formula, space group, system, method, remark, result
(CH3)2NNH2* → N(CH3)2* + NH2* on ruthenium(0001) with a preadsorbed cymene layer of 0.6 molecules per nm², -, "1.59 nm² cell, cymene: p-cymene", optB88-vdW//rev-vdW-DF2, the same calculation in rev-vdW-DF2 missed its lab check on clean surfaces' barriers; any barrier to entering the layer is left out, E_TS relative to the gas-phase reactant -1.28 eV
rhombohedral AlLaO3, "R-3c, no. 167", "defect pair of aluminum-site magnesium and oxygen-site fluorine (Mg(Al)–F(O)), lowest-energy configuration for each charge state", HSEsol, "rough, as the host's stress is far from linear; not checked against measurements", "pressure dependence of the (+2/+1) level above E_V, d(E_T − E_V)/dP -9 meV/GPa; pressure coefficient of the (+2/+1) transition level relative to the conduction band, as depth below the CBM -3 meV/GPa"
InP, "F-43m, no. 216", "substitutional Cu on the In site at the P-core 30° Shockley partial, Burgers vector 1/6⟨112⟩, line along ⟨110⟩, glide plane (111), core structure: glide set, with its core atoms paired along the line, one defect per 16.7 Å of line", HSE06 on r²SCAN geometries, "the same calculation in r2SCAN missed its lab check in Si; includes the potential of a charged line, which depends on the cell", "segregation energy to the dislocation with E_F at VBM + 0.55 eV, sign chosen so that positive means attraction 0.70 eV; segregation energy to the dislocation with E_F at VBM + 1.29 eV, sign chosen so that positive means attraction 0.48 eV"
wurtzite BeO, -, "beryllium-site gadolinium (Gd(Be)), optimal growth conditions for doping, Gd at -0.68 eV and Be at -0.16 eV on a chemical-potential scale where the pure elements are 0", r²SCAN with HSE06 band edges, an unsure finite-size correction; the guest's 4f shell is frozen; not checked against measurements, charge-state -3 formation energy (E_F at the VB maximum) 33.95 eV; charge-state -4 formation energy (E_F at the VB maximum) 44.15 eV; charge-state -5 formation energy (E_F at the VB maximum) 53.65 eV
amorphous Ga-Zn oxide (Ga:Zn = 1:2), -, "O atom (neighbours Ga at 1.89 Å (which has 4 O), Zn at 1.99 Å (4 O), Zn at 2.00 Å (4 O), Zn at 2.05 Å (4 O); 3.89 Å from the defect) at an O vacancy holding one H (charge +1; as H on metal; the missing O was bonded to 1 Ga and 3 Zn; nearest metals Ga at 1.8 Å, Zn at 2.3 Å, Zn at 2.4 Å, Zn at 2.5 Å and Zn at 3.6 Å)", LAK on r²SCAN geometries, such values missed their lab check; a learned potential made the glass, NQCC C_Q for ¹⁷O -1.99 MHz; quadrupole asymmetry parameter η 0.06
Si3Ge (P-4m2) with Bi on 3.12% of the Ge sites (3.8×10²⁰ cm⁻³), -, "ordered alloy, periodic array of neutral dopants, at the undoped r2SCAN lattice, site symmetry -42m", r2SCAN meta-GGA, not checked against measurements, mean bond distance between the bismuth atom and its first neighbours 2.626 Å; off-centre displacement of bismuth 0.00 Å; average first-shell distance around the replaced atom in the undoped lattice 2.396 Å
free-standing (-111) slab of monoclinic (P21/c) Hf0.5Zr0.5O2 with 6 cation layers, -, "alternate hafnium and zirconium planes, bare faces, 2 neodymium in place of hafnium and 1 oxygen vacancy per 44 Å² cell, dopants in the first cation layer from the surface", one-shot HSE06 on r²SCAN+rVV10 orbitals and geometries, not checked against measurements, Nd solution energy with hexagonal Nd2O3 as source and monoclinic HfO2 as sink -0.537 eV per Nd
"beryllium-doped cubic BN (space group F-43m), 1.56% B-site substitution, 1.3×10²¹ cm⁻³", -, "periodic charge-neutral doping, pristine r2SCAN lattice constants, SOC not included", HSE06 on r²SCAN geometries, not checked against measurements, no. of itinerant holes per dopant atom 1; calculated bandgap of the undoped material 5.786 eV
VN, "P-6m2, no. 187", "vacancy-mediated gallium diffusion, replacing vanadium, with a vanadium-site vacancy as its partner", RPBE on r²SCAN geometries, not checked against measurements; a structure wasn't relaxed in its final electronic state, solute–vacancy binding energy (positive = attractive) 0.53 eV
m-HfO2(-111) chlorinated to 9.2 Cl per nm², -, "ligand transfer Cl* + H(Me2amd) → Me2amd* + HCl (Me2amd = N,N'-dimethylacetamidinate), which hands Me2amd to a top Hf atom (originally bonded to 4 O and 3 Cl), A = 1.31 nm² per surface cell", HSE06-D3(BJ)//r²SCAN+rVV10, r2SCAN+rVV10 missed its lab check on barriers; a far lower form of the product probably exists; a lower path may exist; a surface atom is also pulled from its site; includes the strain of a crowded layer; the saddle may be that of another motion, backward barrier from the adsorbed product state 0.25 eV
the reaction Al(CH3)(Cp)* → Al(CH3)* + (Cp)* on Al/Cu-terminated η2-CuAl(001) (axes b < c < a), -, -, rev-vdW-DF2, the saddle has no imaginary mode on a rigid slab, length of the breaking Al-C bond in the transition state 3.17 Å; zero-point vibrational energy correction to the forward reaction barrier -0.01 eV
cubic In2O3, -, "Er substituting for In, In(C2) site, q = +2, without phonon-carrier scattering", r²SCAN + T-matrix and Boltzmann transport, this method missed its lab check on dopants that give free carriers; the defect's scattering is probably a little low, phonon thermal conductivity at 300 K and a defect density of 1 × 10¹⁷ cm⁻³ 13.4 W m-1 K-1; 300 K lattice thermal conductivity at a defect density of 1E18 cm-3 13.4 W m-1 K-1; lattice heat conductivity for 1 × 10¹⁹ defects per cubic centimeter at 300 K 13.0 W m-1 K-1; 300 K lattice thermal conductivity at a defect density of 1E20 cm-3 10.8 W m-1 K-1; 300 K lattice thermal conductivity at a defect density of 1E21 cm-3 6.10 W m-1 K-1
uncoated TiC(100) substrate, -, "ordered monolayer of the carboxylic acid C9H18O2 (R-COOH → RCOO* + ½ H2, R = octyl), 1-molecule cell, 5.36 molecules/nm²", optB88-vdW on rev-vdW-DF2 geometries, this kind of calculation missed its lab check; such changes were mostly too negative; noisy by about 0.05 eV, work-function modification Δϕ due to the coating -0.34 eV
reaction of Si(CH3)3(OSi(OH)3) with HF in water to form Si(OH)(CH3)3 and SiF(OH)3, -, "1 mol dm⁻³ in pure water, undissociated forms, no explicit solvent", PBE0-D3(BJ)/SMD//B3LYP-D4, checked against only a few measurements; the continuum hydrates HF too weakly, Δ_rG(25 °C) -26.6 kJ mol⁻¹
interstitial H near the interface of HfO2 on Ge(001), -, "1.2 Å into the Ge from interface 2, the lower (001) face of Ge against HfO2, bonded to 1 O at charge +1, bonded to 1 O at charge -1", HSE06 hybrid DFT, "one site in one model; a metastable level; includes a wider rearrangement of the stack; the H stays a proton, with its electrons on the stack's own atoms; its depth differs with its charge; this method missed its lab check", "0/-1 CTL with respect to the VBM of Ge 0.25 eV; distance of the (0/-1) trap level below E_C of Ge 0.41 eV; (0/-1) charge transition level above the VBM of amorphous HfO2 2.06 eV; trap depth below the conduction band of amorphous HfO2, 0/-1 transition 3.50 eV"
amorphous Ga2O3 (a-Ga2O3), -, "O atom (bonded to 3 Ga at 1.82 to 1.89 Å), quenched sample no. 7, free of defects", HSE06 on r²SCAN geometries, such values missed their lab check; a learned potential made the glass, NQCC C_Q for ¹⁷O 5.68 MHz
amorphous indium gallium zinc oxide with an atomic ratio of In:Ga:Zn = 1:3:2, -, "O atom (neighbours Ga at 1.96 Å (which has 5 O), Zn at 2.04 Å (5 O), In at 2.11 Å (6 O), Ga at 2.16 Å (5 O)), quenched structure 8, no defects, broadening of 1 eV, energy axis shifted so the ZnO peak matches experiment", r²SCAN with half a core hole, not checked against measurements; a learned potential made the glass, cross section at the 1st of 4 maxima in the O K-edge NEXAFS spectrum 1.01 Mb; maximum cross-section σ_max of O K-edge absorption peak 2 of 4 0.86 Mb; O K-edge XANES intensity at the top of peak 3 of 4 (as a cross section) 0.75 Mb; σ_abs at the 4th of 4 O K-edge maxima 0.56 Mb
O-site N in amorphous Ga-Zn mixed oxide ([Ga]:[Zn] = 1:1), -, -, HSE06 hybrid DFT, "a learned potential made the glass; not checked against measurements, and a related check on crystals missed; a single hole may be bound too weakly", standard deviation over sites of the effective correlation energy U 0.37 eV
"Cl-covered AlN(10-10) at a coverage of 8.6 Cl atoms/nm², starting from the clean surface", -, A = 0.93 nm² per surface cell, r²SCAN+rVV10, "a rebuilt layer, which a real surface needn't reach", "mean net atomic charge (Bader) before modification, surface Al that gains 2 added Cl neighbours 2.44 e; final-state mean Bader charge of surface aluminum bonded to 2 added Cl 2.49 e; average backbond length to N before the modification for surface Al bound to 2 of the added Cl (intact backbonds only) 1.833 Å; mean interatomic distance along intact Al–N back bonds in the modified surface, for surface Al binding 2 added Cl 1.950 Å"
amorphous In-Ga-O with In:Ga = 1:5, -, "In atom (bonded to 6 O; to 5 O without the defect; 2.78 Å from the defect) at interstitial H (charge +1; as a hydroxyl; nearest metals Ga at 2.5 Å, Ga at 2.6 Å, In at 2.8 Å, Ga at 2.8 Å and Ga at 2.8 Å)", HSE06 on r²SCAN geometries, "such values missed their lab check, which had only other elements; a learned potential made the glass; includes a lasting rearrangement of the glass", C_Q(¹¹⁵In) -109 MHz
Bi at the Σ13 (431)[-111] symmetric tilt grain boundary in bcc Mo, -, one solute atom per 1.01 nm², r2SCAN meta-GGA, only its sign was checked against measurements, "free-surface minus interface segregation energy per solute atom (Rice-Wang, negative = embrittling), with the most stable site on either fracture surface -3.33 eV; Δ(2γ_int), solute at its most stable site on either fracture surface -0.53 J m⁻²"
solid C16H41N3Si3 (SMILES CC(C)N=C(N(C(C)C)[Si](C)(C)C)N([Si](C)(C)C)[Si](C)(C)C), -, "molecular solid, P-1, 2 f.u. per primitive cell", rev-vdW-DF2, this method missed its lab check on differences between like compounds; melting and decomposition are ignored; this functional's sublimation energies depend on the pseudopotentials, log10 of the vapor pressure in Pa at 25 °C -3.4; log10 of the vapor pressure in Pa at 100 °C 0.6; log10 of the vapor pressure in Pa at 150 °C 2.4; log10 of the vapor pressure in Pa at 200 °C 3.9; subl. temp. (VP = 1 mmHg) 414 K
"magnesium- and tungsten-codoped wurtzite GaN, with 6.25% and 2.08% of cation sites occupied, respectively", -, "zero stress, single Ga44Mg3WN48 SQS, lowest-energy unconstrained switching path found, 48 f.u. reversed", DFT-LDA, not checked against measurements, barrier height for polarization switching 107.4 meV per formula unit
TaN, "P-62m, no. 189", "nitrogen-site cadmium (Cd(N)), chemical-potential range limited by precipitation of the pure elements or by vacancies forming spontaneously, without other compounds as competing phases", optB86b-vdW on r²SCAN geometries, not checked against measurements; may not be converged with the cell's size, heat of solution of bulk cadmium at the Ta-rich limit 8.75 eV; heat of solution of bulk cadmium at the N-rich limit 11.43 eV
the gas-phase dissociative electron attachment e⁻ + TeCl(NiPr2) → TeCl⁻ + NiPr2, -, -, CCSD(T)//ωB97X-D3(BJ), not checked against measurements, thermochemical threshold E_th(0 K) -0.28 eV
zinc-blende BP, -, boron-site niobium (Nb(B)), DD-RSH-CAM, less sure for a partly filled d or f shell; a charge may not be stable, charge-state transition level (+1/+2) referenced to the VBM 0.44 eV; charge-state transition level (+1/+2) under the CBM 1.51 eV; charge-state transition level (0/+1) referenced to the VBM 0.62 eV; charge-state transition level (0/+1) under the CBM 1.33 eV
amorphous In-Zn-O with In:Zn = 1:3, -, "H atom (of a hydroxyl; nearest O at 0.973 and 1.92 Å; its O has In at 2.10 Å (which has 6 O), In at 2.20 Å (5 O), In at 2.32 Å (6 O)) at interstitial H (charge +1; as a hydroxyl; nearest metals Zn at 2.3 Å, In at 2.5 Å, In at 2.5 Å, In at 2.7 Å and In at 2.8 Å)", HSE06 on r²SCAN geometries, "such values missed their lab check, which had only other elements; a learned potential made the glass", C_Q(²H) 0.272 MHz; quadrupole asymmetry parameter η 0.08
hydroxyl-terminated wurtzite ZnO(0001) with bridging OH at a surface density of 5.6 nm⁻², -, "surface Zn atom (bonded to 3 O, and to F of the adsorbate; 1.4 Å below the adsorbate-free surface's top heavy atom) beside reacted ClF3 (split into ClF2 (on O and Zn) and F (on Zn)), surface coverage 0.92 nm⁻²", r²SCAN ΔSCF on r²SCAN+rVV10 geometries, "its lab check passed, but had no case like this; the slab has an unscreened polarization field; the slab's own field lowers the top's lines by roughly 0.2 eV against the substrate's; other products may be lower", ΔE_B(Zn 2p3/2) relative to the substrate line 0.38 eV; ΔBE_initial(Zn 2p3/2) vs. substrate peak 0.11 eV
bcc Mo(110) / 15 atomic planes of O-terminated monoclinic MoO2(010) / bcc Mo(110) junction, -, "bottom-up layer order, 12:3:12 surface meshes in the common cell, largest strain 2.8%, in-plane misorientation of close-packed rows 12° between layers 1 and 2 and 12° between layers 2 and 3", RPBE, the same calculation in r2SCAN missed its lab check; an idealized interface; a layer is distorted or partly rebuilt, work of adhesion of the interface between the lower Mo and the MoO2 layer 1.67 J m⁻²
anatase TiO2 with 4 Sb for Ti and 1 Ti vacancy in 12 formula units, -, "lowest arrangement found, stress-free, space group P1, the ideal anatase cell's axes a ≤ b", r²SCAN+rVV10, not checked against measurements; includes local shifts around the defects, average a-axis polar displacement of titanium atoms 0.020 Å; average b-axis polar displacement of titanium atoms 0.023 Å; average polar shift of Ti in the c direction 0.005 Å; P_ion (formal charges) 3.0 μC/cm2
AlRh, "Pm-3m, no. 221", "V_Al–Br complex, Br coordination: 8 Rh + 6 Al", r2SCAN meta-GGA, -, "smallest ħω of the three localized Br modes in a rigid host lattice 17 meV; Br LVM energy (middle of 3 modes, fixed host) 17 meV; highest Br vibrational frequency ħω in the rigid-lattice approximation 17 meV"
cubic Y2O3, "Ia-3, no. 206", "defect pair of yttrium-site silicon and yttrium-site germanium (Si(Y)–Ge(Y)), charge 0, C1 symmetry, local vibrational mode: the 2nd highest of 4, mainly a stretch of O-Si", PBEsol at r²SCAN's lattice, "its lab check passed, but had no case like this", harmonic frequency 752 1/cm